Simulation summary

GGA-PBEsol predicts that Cd2SeTe(11-20) surface (P3m1) (d_slab = 4.4 Å) has an ionization energy of 5.67 eV.